{"formula": "gas-phase reaction AsH2(nPr) → AsH2 + nPr", "xc": "PBE0-D3(BJ)", "As-C distance to the leaving ligand in the reactant [Å]": 1.973, "total Wiberg-Mayer bond order to the leaving ligand": 0.99, "relaxed force constant of the bond that breaks [N/m]": 234, "Bader charge on the leaving ligand in the reactant [e]": -0.24, "electronic dissociation energy to unrelaxed fragments [kJ/mol]": 300}
{"formula": "gas-phase reaction AsMe2Ph → AsMe2 + Ph", "xc": "PBE0-D3(BJ)", "As-C distance to the leaving ligand in the reactant [Å]": 1.956, "total Wiberg-Mayer bond order to the leaving ligand": 0.94, "relaxed force constant of the bond that breaks [N/m]": 259, "Bader charge on the leaving ligand in the reactant [e]": -0.34, "electronic dissociation energy to unrelaxed fragments [kJ/mol]": 329}
{"formula": "the gas-phase reaction AsEtCl2 → AsCl2 + Et", "xc": "PBE0-D3(BJ)", "As-C distance to the leaving ligand in the reactant [Å]": 1.962, "total Wiberg-Mayer bond order to the leaving ligand": 0.95, "relaxed force constant of the bond that breaks [N/m]": 227, "Bader charge on the leaving ligand in the reactant [e]": -0.19, "electronic dissociation energy to unrelaxed fragments [kJ/mol]": 289}
{"formula": "gas-phase reaction AsH2Ph → AsH2 + Ph", "xc": "PBE0-D3(BJ)", "As-C distance to the leaving ligand in the reactant [Å]": 1.954, "total Wiberg-Mayer bond order to the leaving ligand": 0.97, "relaxed force constant of the bond that breaks [N/m]": 261, "Bader charge on the leaving ligand in the reactant [e]": -0.31, "electronic dissociation energy to unrelaxed fragments [kJ/mol]": 322}